DFT results

GeTeSe (space group I212121) by r2SCAN+rVV10, harmonic -> r2SCAN frequency of the lowest optical mode at Γ (negative values denote imaginary frequencies) 33 1/cm, maximum Γ-point phonon frequency ω_max (r²SCAN, no non-analytic term correction) 279 1/cm, minimum r2SCAN phonon frequency at cell-doubling zone-boundary points (negative if imaginary) 23 1/cm, most negative vibrational frequency with the r2SCAN meta-GGA (0 if all frequencies are real) 0 1/cm, maximum phonon frequency (r2SCAN) 298 1/cm, ⟨ω_ph⟩ (r2SCAN) 139 1/cm
YCu2ScTe4 (space group P2/m) by r2SCAN, harmonic -> r2SCAN frequency of the lowest optical mode at Γ (negative values denote imaginary frequencies) 46 1/cm, maximum Γ-point phonon frequency ω_max (r²SCAN, no non-analytic term correction) 221 1/cm, minimum r2SCAN phonon frequency at cell-doubling zone-boundary points (negative if imaginary) 30 1/cm, most negative vibrational frequency with the r2SCAN meta-GGA (0 if all frequencies are real) 0 1/cm, maximum phonon frequency (r2SCAN) 232 1/cm, ⟨ω_ph⟩ (r2SCAN) 118 1/cm